Compound & System & Method & Remark & Result \\
\hline
gas-phase ion-pair formation e⁻ + Ni(CO)3(NCMe) → Ni(CO)2(NCMe)⁻ + CO⁺ + e⁻ & NCMe: acetonitrile & B2GP-PLYP-D3(BJ)//ωB97X-D3(BJ) & not checked against measurements & minimum energy thermochemically required for the reaction at 0 K 15.27 eV \\
surface reaction SiCl$_2$OC(CH$_3$)(CHC(CH$_3$)(O))(ads) → acac(ads) + SiCl$_2$(ads) on CsCl-type RuSi(110) with Ru/Si termination & acac: acetylacetonate & harmonic transition-state theory on optB88-vdW//rev-vdW-DF2 & the same calculation in rev-vdW-DF2 missed its lab check on barriers & log10 of the rate constant of the forward reaction in s⁻¹ at 200 °C 1.3; log10 of the rate constant of the forward reaction in s⁻¹ at 300 °C 3.3; log10 of the rate constant of the forward reaction in s⁻¹ at 400 °C 4.7; 300 °C reverse rate constant per site at unit coverages, log10(k/s⁻¹) 7.9 \\
amorphous In-Ga mixed oxide with a molar In-to-Ga ratio of 1:1 & O atom (bonded to 3 In and 1 Ga at 1.90 to 2.36 Å), non-defective cell, melt-quench realization 1 & LAK on r2SCAN geometries & such values missed their lab check; a learned potential made the glass & electric quadrupole coupling constant C_Q of the O-17 nucleus -3.03 MHz \\
bcc Mo symmetric tilt Σ9 (114)/[1$\bar{1}$0] GB with Ta solute & ground-state solute position, one solute per 0.84 nm² of boundary & r2SCAN meta-GGA & - & shortest Ta-Mo distance from the solute 2.72 angstrom; Bader charge of the Ta solute 0.84 e; Voronoi atomic volume of segregated Ta 19.7 Å³ \\